Simulation summary

Within SOGGA, a (100) slab of Pd7Ni5 in C2/m (film thickness 16.3 Å) is found to have a density of states N(E) averaged over approximately EF ± 0.2 eV of 1.634 states/eV per atom, a spin polarization near the Fermi level of -71.84 % and a maximum site-projected spin moment of 0.890 μ_B.
Within PBEsol, a (010) slab of Ti2VN3 in P21/m (film thickness 5.9 Å) is found to have a density of states N(E) averaged over approximately EF ± 0.2 eV of 0.611 states/eV per atom.
Within HSE06, a (010) slab of La6BiSe5 in C2/m (film thickness 19.5 Å) is found to have a density of states N(E) averaged over approximately EF ± 0.2 eV of 0.407 states/eV per atom.
Within LDA, the (010) surface of V2CuGa in P21/m (9.4 Å film) is found to have a density of states N(E) averaged over approximately EF ± 0.2 eV of 0.790 states/eV per atom.
Within LDA, a (110) slab of TiPdNiSn in F-43m (film thickness 11.0 Å) is found to have a density of states N(E) averaged over approximately EF ± 0.2 eV of 0.929 states/eV per atom.
The (100) surface of Mn2AlSi in I4/mmm (5.6 Å film) was studied in HISS, where its density of states N(E) averaged over approximately EF ± 0.2 eV equals 0.211 states/eV per atom, its spin polarization near the Fermi level equals -3.38 % and its maximum site-projected spin moment equals 4.053 μ_B.
Au3Al2 in R-3m was studied in OFR2, where its density of states N(E) averaged over approximately EF ± 0.2 eV equals 0.322 states/eV per atom.
Within HSE06, a (100) film of ScZrIn (about 8 Å thick) is found to have a density of states N(E) averaged over approximately EF ± 0.2 eV of 0.690 states/eV per atom.
A (110) slab of AgCuIn2Bi2 in F222 (film thickness 7.2 Å) was studied in r2SCAN (remark: doubtful), where its density of states N(E) averaged over approximately EF ± 0.2 eV equals 0.423 states/eV per atom.
The (001) surface of IrCo8 in I4/mmm (3.5 Å film) was studied in PBEsol (remark: doubtful), where its density of states N(E) averaged over approximately EF ± 0.2 eV equals 1.421 states/eV per atom and its spin polarization near the Fermi level equals -50.71 %.
Within r2SCAN, a (110) slab of La5SiTe4 in I4/m (film thickness 14.2 Å) is found to have a density of states N(E) averaged over approximately EF ± 0.2 eV of 0.567 states/eV per atom.
Within HSE06, a (110) film of PtAg (about 8 Å thick ({100} on the underlying cubic axes), with Au for the outermost Ag) is found to have a density of states N(E) averaged over approximately EF ± 0.2 eV of 0.433 states/eV per atom.
A (110) slab of V5Al4 in I4/mmm (film thickness 12.2 Å) was studied in PBEsol, where its density of states N(E) averaged over approximately EF ± 0.2 eV equals 0.735 states/eV per atom.
Within PBEsol, a (0001) slab of CuZnAs in P-3m1 (film thickness 21.6 Å) is found to have a density of states N(E) averaged over approximately EF ± 0.2 eV of 0.401 states/eV per atom.
A (110) slab of Fe4Pt in I4/m (film thickness 9.2 Å) was studied in HSE06, where its density of states N(E) averaged over approximately EF ± 0.2 eV equals 0.298 states/eV per atom, its spin polarization near the Fermi level equals -15.32 % and its maximum site-projected spin moment equals 3.391 μ_B.
Within optB88-vdW, the (010) surface of TiNbNi in Ima2 (6.1 Å film) is found to have a density of states N(E) averaged over approximately EF ± 0.2 eV of 1.214 states/eV per atom.
Within HSE06, the (100) surface of FeCoPd2 in I4/mmm (7.5 Å film) (remark: doubtful: the cells may be in different spin or electronic states, so their differences needn't come from the stated change) is found to have a density of states N(E) averaged over approximately EF ± 0.2 eV of 0.258 states/eV per atom and a spin polarization near the Fermi level of -28.63 %.
Within r2SCAN, a (110) slab of VPd in P4/mmm (film thickness 7.5 Å) is found to have a density of states N(E) averaged over approximately EF ± 0.2 eV of 0.979 states/eV per atom, a spin polarization near the Fermi level of 31.78 % and a maximum site-projected spin moment of 2.419 μ_B.
Within vdW-DF-cx, Y3NiIn5 in P-62m is found to have a density of states N(E) averaged over approximately EF ± 0.2 eV of 0.381 states/eV per atom.
A (100) slab of ThRh2B2C in I4/mmm (film thickness 7.7 Å) was studied in r2SCAN+SOC, where its density of states N(E) averaged over approximately EF ± 0.2 eV equals 0.359 states/eV per atom.
A (110) slab of SrMgLaIn in P4mm (film thickness 13.9 Å) was studied in rVV10, where its density of states N(E) averaged over approximately EF ± 0.2 eV equals 0.988 states/eV per atom.
Within MS-PBEl, Hf2ZnIn in P4/mmm is found to have a density of states N(E) averaged over approximately EF ± 0.2 eV of 0.839 states/eV per atom.
A (100) slab of BaCu8P4 in P-1 (film thickness 5.0 Å) was studied in LDA, where its density of states N(E) averaged over approximately EF ± 0.2 eV equals 0.559 states/eV per atom.
A (101) slab of Ti3Nb2Ru5 in P4/mmm (film thickness 12.0 Å) was studied in HISS, where its density of states N(E) averaged over approximately EF ± 0.2 eV equals 0.213 states/eV per atom.